First-principles data

Crystal & System & Method & Remark & Proportion of carriers residing in layer 1 from the bottom for a total sheet electron density of 0.3×10¹³ cm⁻² & Proportion of carriers residing in layer 2 from the bottom for a total sheet electron density of 0.3×10¹³ cm⁻² & Proportion of carriers residing in layer 1 from the bottom for a total sheet electron density of 1×10¹³ cm⁻² & Proportion of carriers residing in layer 2 from the bottom for a total sheet electron density of 1×10¹³ cm⁻² & Proportion of carriers residing in layer 1 from the bottom for a total sheet electron density of 3×10¹³ cm⁻² & Proportion of carriers residing in layer 2 from the bottom for a total sheet electron density of 3×10¹³ cm⁻² \\
\hline
polar AbA BcB configuration of parallel bilayer MoS$_{2}$ & stacking listed bottom to top, anions in uppercase, symmetric dual-gate doping, electronic temperature 300 K, fixed atomic positions & rev-vdW-DF2 with spin-orbit coupling & not checked against measurements & 0.64 & 0.36 & 0.62 & 0.38 & 0.58 & 0.42 \\
bilayer α-In$_{2}$Se$_{3}$ with oppositely polarized layers (tetrahedral sides inward) in AcBbA BcCaB registry & stacking listed bottom to top, anions in uppercase, symmetric dual-gate doping, electronic temperature 300 K, fixed atomic positions & rev-vdW-DF2 with spin-orbit coupling & not checked against measurements & 0.48 & 0.52 & 0.49 & 0.51 & 0.49 & 0.51 \\
parallel-aligned InSe homobilayer with AbbA-BccB stacking order & stacking listed bottom to top, anions in uppercase, symmetric dual-gate doping, electronic temperature 300 K, fixed atomic positions & rev-vdW-DF2 & not checked against measurements & 0.48 & 0.52 & 0.49 & 0.51 & 0.49 & 0.51 \\